We ran r2SCAN meta-GGA on ZrSnO4 (space group Pmmm) and found that its crystallographic density Dx is 6.06 g/cm³, its energy relative to competing phases is 40 meV per atom and its cohesive energy is 6.15 eV atom⁻¹.